Computed values

orthorhombic Te₂SO₇ in Pmn2₁ / r²SCAN+rVV10 shifted to the HSE06 gap / energy at which direct absorption first reaches 1 per micrometre: 5.01 eV / calculated blueshift of the absorption onset from the bandgap: 0.06 eV / energy at which direct absorption first reaches 10 per micrometre: 5.24 eV / direct-transition absorption coefficient α(589 nm): 0.00 per μm / photovoltaic efficiency limit of a 0.5 μm film from direct optical transitions: 0.0 %
monoclinic Zr₂Te in C2/m / r2SCAN / mean imaginary part of the interband dielectric function from 800 to 2500 nm: 33
triclinic C₁₆H₁₄N₄ in P1̄ / r²SCAN+rVV10 / calculated lowest direct bandgap: 2.61 eV
LiBiP2O7 in P21 / r2SCAN / absolute value of eQV_zz/h at the bismuth nucleus: 202 MHz / highest pure quadrupole resonance frequency of bismuth: 32.9 MHz
trigonal Sc₇Zr₂ in P3̄1m / r2SCAN / crystal density: 3.75 g/cm^3
tetragonal Mn₃Al₅ in I4/mmm / r2SCAN / intraband plasma frequency: 3.49 eV / √⟨v_F²⟩: 4.74 ×10⁵ m/s / product of resistivity and mean free path: 20.4 ×10⁻¹⁶ Ω m² / ωp,min: 3.42 eV / maximum plasma energy ħω_p: 3.52 eV / ρ0λ along the best axis: 20.1 ×10⁻¹⁶ Ω m²
tetragonal TiV₄Mo₅ in P4/mmm / r2SCAN / average Bader volume of Ti: 10.3 Å^3 / average Bader volume of V: 10.8 Å^3 / average Bader volume of Mo: 18.4 Å^3
HgCdTe2 in R3m / r²SCAN+rVV10 / 5d-projected electron count per Hg site in the occupied bands: 10 / centroid of the occupied Hg 5d PDOS (E_VBM = 0): -6.86 eV / 4d-projected electron count per Cd site in the occupied bands: 10 / centroid of the occupied Cd 4d PDOS (E_VBM = 0): -8.56 eV / 5s-projected electron count per Te site in the occupied bands: 1.9 / centroid of the occupied Te 5s PDOS (E_VBM = 0): -11.12 eV
orthorhombic Zr₃BN in Cmcm / r2SCAN / interband contribution to ε2 at 0.5 eV: 62 / interband contribution to ε2 at 0.75 eV: 41 / interband contribution to ε2 at 1 eV: 27 / interband contribution to ε2 at 1.25 eV: 24 / interband contribution to ε2 at 1.5 eV: 18 / interband contribution to ε2 at 2 eV: 16
orthorhombic Sc₆Ru₅Al in Immm / r2SCAN / V/N: 17 Å^3/atom
monoclinic ZrTiO₄ in P2₁/c / r2SCAN / E_above_hull: 60 meV/atom / cohesive energy: 7.10 eV/atom / crystal density: 4.85 g/cm^3 [lab value: ZrTiO4 (orthorhombic, Pbcn): density = 5.06 g/cm³]
cubic CaPdAuBi in F4̄3m / r2SCAN / V/N: 22 Å^3/atom
monoclinic Cs₃Sr(AsO₄)₂ in C2/m / r2SCAN / formation energy from the elements: -1.9 eV/atom
Zn2Mn3O8 in C2/m / HSE06 / largest sphere-integrated Mn moment magnitude: 2.65 μB
triclinic C₁₃H₁₃NO₃S in P1̄ / r²SCAN + SOC / SOC-induced valence-band spin splitting: 0.00 meV / valence-band spin-splitting constant: 0.00 eV Å / conduction-band spin splitting: 0.00 meV / conduction-band spin-splitting constant α: 0.00 eV Å
monoclinic Na₃LiCoTeO₆ in C2 / r²SCAN+U / average electron effective mass: 0.49 m0
orthorhombic NH₄PO₂F₂ in Pnma / r²SCAN+rVV10 / dNN(N–H): 1.02 Å / dNN(P–O): 1.48 Å / dNN(P–F): 1.56 Å
YAgAl in C2/m / r2SCAN / absolute value of eQV_zz/h at the aluminum nucleus: 6.61 MHz / highest pure quadrupole resonance frequency of aluminum: 1.98 MHz
La6Ir2TeSe3 in C2/m / r²SCAN+rVV10 / worst-axis resistivity scaling figure of merit ρ0 × λ: 79.0 ×10⁻¹⁶ Ω m²
tetragonal MgRh₅Al₄ in P4/mmm / r2SCAN / formation energy from the elements: -1.1 eV/atom
La3AgAl2 in P4/mmm / r2SCAN / G: 25.6 GPa / Young's modulus: 65.6 GPa / Poisson's ratio: 0.28 / crystal density: 5.79 g/cm^3 / K: 50.0 GPa / A^U: 1.4
MoSiP3O11 in R-3c / r²SCAN+U / EFG Vzz (Mo): -1.41 ×10²¹ V/m² / electric field gradient asymmetry η at the molybdenum nucleus: 0.00 / absolute value of eQV_zz/h at the molybdenum nucleus: 0.751 MHz / highest pure quadrupole resonance frequency of molybdenum: 0.225 MHz / EFG Vzz (Si): -0.073 ×10²¹ V/m² / electric field gradient asymmetry η at the silicon nucleus: 0.00
orthorhombic MgCoCrS₄ in Imma / r2SCAN / net spin moment: 0.0 μB per atom
tetragonal Sc₂Pd₂Bi in P4/mbm / r2SCAN / 6p-projected electron count per Bi site in the occupied bands: 3.6 / occupied Bi 6p band centre relative to EF: -3.47 eV
orthorhombic Hf₂CuGa in Amm2 / r2SCAN / bandwidth of hyperbolic dispersion: 0.00 eV / mean imaginary part of the interband dielectric function from 800 to 2500 nm: 30
hexagonal Ca₅(AsO₄)₃(O₂) in P6₃/m / r2SCAN / closest O–O contact distance: 1.31 Å / dNN(As–O): 1.67 Å / dNN(Ca–O): 2.34 Å
orthorhombic Y₃Ni₆Zn₅ in Immm / r2SCAN / optical reflectivity R at 450 nm: 55 % / optical reflectivity R at 550 nm: 60 % / optical reflectivity R at 633 nm: 59 % / optical reflectivity R at 650 nm: 60 %
monoclinic AgMn₆(P₃O₁₀)(P₂O₇)₂ in P2₁/m / HSE06 / largest sphere-integrated Mn moment magnitude: 4.28 μB
Ti2CrIn in P4/mmm / r2SCAN / worst-axis resistivity scaling figure of merit ρ0 × λ: 105 ×10⁻¹⁶ Ω m²
rhombohedral Ti₂Zn₂C in R3̄m / r2SCAN / unscreened Drude plasma energy: 3.31 eV / smallest principal Drude plasma energy ħω_p: 2.52 eV / ħω of the lowest plasmon: 13.44 eV / plasmonic figure of merit −ε′/ε″ at 633 nm: 0.33 / solar energy absorption of an opaque layer: 36 % / T_vis of a 10 nm film: 19 %
triclinic Cs₂LiNbS₄ in P1̄ / r²SCAN+rVV10 / electron effective mass along an axis tilted 23 degrees from [110]: 1.6 m0 / electron effective mass at 15° from the c axis: 2.9 m0 / electron effective mass along an axis tilted 9 degrees from [11̄0]: 3.2 m0
cubic ScMgAuIn in F4̄3m, 197Au Mössbauer spectrum / r2SCAN / QS(Au): 0.00 mm/s